Computed values

Crystal  System  Functional  Remark  Zn 1s BE shift (initial state only) vs. mean Zn BE of the defect-free film [eV]  Zn 1s binding energy shift without final-state effects, relative to the same atom in the absence of the defect [eV]
In-Zn-O in the amorphous phase (In:Zn at. ratio 1:3)  Zn atom (bonded to 4 O; 3.63 Å from the defect) at an O vacancy holding one H (charge -1; as H on metal; the missing O was bonded to 1 In and 3 Zn; nearest metals In at 1.7 Å, Zn at 1.9 Å, Zn at 2.0 Å, Zn at 2.2 Å and Zn at 3.1 Å)  r2SCAN  not checked against measurements; a learned potential made the glass; it may ionize in a larger cell; metals trap two of the electrons, and in HSE06 such forms are almost never as stable as charge +1; without the cell's charged background, about 0.2 eV higher per unit of positive charge; with the core hole its sign may differ  -0.17  -0.06
amorphous In-Ga-Zn oxide (In:Ga:Zn = 2:1:3)  Zn atom (bonded to 4 O; 3.90 Å from the defect) at interstitial H (charge -1; as a hydroxyl; nearest metals Zn at 2.3 Å, Zn at 2.3 Å, Zn at 2.5 Å, Zn at 2.6 Å and Zn at 2.8 Å)  r2SCAN  not checked against measurements; a learned potential made the glass; metals trap two of the electrons, and in HSE06 such forms are almost never as stable as charge +1; includes a lasting rearrangement of the glass; without the cell's charged background, about 0.2 eV higher per unit of positive charge; with the core hole its sign may differ  0.51  -0.03
amorphous In-Ga-Zn oxide (In:Ga:Zn = 2:1:2)  Zn atom (neighbours O at 2.03, 2.06, 2.19 and 2.50 Å; H at 1.57 Å; nearest metal Zn at 2.72 Å; 1.57 Å from the defect) at interstitial H (charge -1; as H on metal; nearest metals Zn at 1.6 Å, Ga at 2.9 Å, In at 3.0 Å, Zn at 3.0 Å and In at 3.5 Å)  r2SCAN  not checked against measurements; a learned potential made the glass; usually not the lowest form at this charge; without the cell's charged background, about 0.2 eV higher per unit of positive charge; with the core hole its sign may differ  0.51  -0.01
In-Zn-O in the amorphous phase (In:Zn at. ratio 2:1)  Zn atom (bonded to 5 O; 3.08 Å from the defect) at an O vacancy holding one H (charge -1; as H on metal; the missing O was bonded to 4 In; nearest metals In at 2.0 Å, In at 2.2 Å, In at 2.3 Å, In at 2.6 Å and Zn at 3.5 Å)  r2SCAN  not checked against measurements; a learned potential made the glass; it may ionize in a larger cell; metals trap two of the electrons, and in HSE06 such forms are almost never as stable as charge +1; without the cell's charged background, about 0.2 eV higher per unit of positive charge; with the core hole its sign may differ  0.07  0.07
Ga-Zn-O in the amorphous phase (Ga:Zn at. ratio 1:2)  Zn atom (bonded to 4 O; 3.17 Å from the defect) at an O vacancy holding two H (charge 0; as two H on metals; the missing O was bonded to 2 Ga and 1 Zn; nearest metals Zn at 1.7 Å, Ga at 2.3 Å, Ga at 2.3 Å, Zn at 3.4 Å and Ga at 3.4 Å)  r2SCAN  not checked against measurements; a learned potential made the glass; with the core hole its sign may differ  0.20  0.18
In-Zn-O in the amorphous phase (In:Zn at. ratio 1:5)  Zn atom (bonded to 5 O; to 4 O without the defect; 2.17 Å from the defect) at interstitial H (charge -1; as a hydroxyl; nearest metals Zn at 2.2 Å, Zn at 2.3 Å, Zn at 2.4 Å, Zn at 2.4 Å and Zn at 2.5 Å)  r2SCAN  not checked against measurements; a learned potential made the glass; metals trap two of the electrons, and in HSE06 such forms are almost never as stable as charge +1; includes a lasting rearrangement of the glass; without the cell's charged background, about 0.2 eV higher per unit of positive charge; with the core hole its sign may differ  -0.27  -0.32
amorphous mixed oxide of indium, gallium and zinc in the atomic proportions 1:1:2  Zn atom (bonded to 4 O; 2.52 Å from the defect) at an O vacancy holding one H (charge -1; as H on metal; the missing O was bonded to 2 Ga and 1 Zn; nearest metals Ga at 1.5 Å, Ga at 1.7 Å, Zn at 2.1 Å, Zn at 3.2 Å and Zn at 3.4 Å)  r2SCAN  not checked against measurements; a learned potential made the glass; metals trap two of the electrons, and in HSE06 such forms are almost never as stable as charge +1; without the cell's charged background, about 0.2 eV higher per unit of positive charge; with the core hole its sign may differ  -0.01  -0.03
Ga-Zn-O in the amorphous phase (Ga:Zn at. ratio 1:5)  Zn atom (bonded to 4 O; 3.82 Å from the defect) at interstitial H (charge -1; as H on metal; nearest metals Zn at 1.6 Å, Zn at 1.6 Å, Zn at 2.8 Å, Zn at 2.9 Å and Zn at 3.2 Å)  r2SCAN  not checked against measurements; a learned potential made the glass; usually not the lowest form at this charge; includes a lasting rearrangement of the glass; without the cell's charged background, about 0.2 eV higher per unit of positive charge; with the core hole its sign may differ  0.07  0.09
In-Zn-O in the amorphous phase (In:Zn at. ratio 1:2)  Zn atom (with a share of the trapped electrons; neighbours O at 2.01, 2.03 and 2.06 Å; nearest metal Zn at 2.40 Å; 1.91 Å from the defect) at an O vacancy holding one H (charge -1; as H on metal; the missing O was bonded to 1 In and 3 Zn; nearest metals Zn at 1.9 Å, Zn at 2.1 Å, In at 2.3 Å, Zn at 2.4 Å and Zn at 2.8 Å)  r2SCAN  not checked against measurements; a learned potential made the glass; it may ionize in a larger cell; metals trap two of the electrons, and in HSE06 such forms are almost never as stable as charge +1; without the cell's charged background, about 0.2 eV higher per unit of positive charge; with the core hole its sign may differ  0.33  0.47
Ga-Zn-O in the amorphous phase (Ga:Zn at. ratio 1:1)  Zn atom (bonded to 4 O; 3.24 Å from the defect) at interstitial H (charge -1; as a hydroxyl; nearest metals Zn at 2.4 Å, Zn at 2.4 Å, Zn at 2.5 Å, Zn at 2.6 Å and Ga at 2.7 Å)  r2SCAN  not checked against measurements; a learned potential made the glass; metals trap two of the electrons; includes a lasting rearrangement of the glass; without the cell's charged background, about 0.2 eV higher per unit of positive charge; with the core hole its sign may differ  0.33  0.20
In-Zn-O in the amorphous phase (In:Zn at. ratio 1:1)  Zn atom (bonded to 3 O; to 4 O without the defect; 2.32 Å from the defect) at an O vacancy (charge 0; the missing O was bonded to 1 In and 2 Zn; nearest metals Zn at 1.7 Å, In at 1.8 Å, Zn at 2.3 Å, Zn at 3.4 Å and Zn at 3.5 Å)  r2SCAN  not checked against measurements; a learned potential made the glass; the structure isn't a minimum in HSE06; with the core hole its sign may differ  0.96  0.91